Calculated properties

- nickel (Fm-3m), kink in the B step (close-packed, with a triangular microfacet) on the (111) surface, using the kinked (9 11 5) surface without reconstruction, kink separation 6.1 Å, terraces of width 7.1 Å: LDA on rescaled PBEsol geometries (remark: the same calculation in r2SCAN+rVV10 missed its lab check) kink formation energy 240 meV, mean distance between thermal kinks (estimated at 25 °C for independent kinks) 1400 nm, mean distance between thermal kinks (estimated at 200 °C for independent kinks) 44 nm, mean distance between thermal kinks (estimated at 400 °C for independent kinks) 7.9 nm